{"formula": "LiIO3", "sg": "P3", "case": "neutral H interstitial, 30-atom cell, from the pure elements", "xc": "DFT (PBEsol)", "remark": "doubtful: two programs disagree under PBEsol", "defect formation enthalpy ΔHf [eV]": 0.61}
{"formula": "PtGeSb(010) slab", "sg": "P21/c, no. 14", "case": "9.7 Å film", "xc": "HSE06 hybrid DFT", "mean density of states in a window of roughly ±0.2 eV centred on EF [states/eV per atom]": 0.351}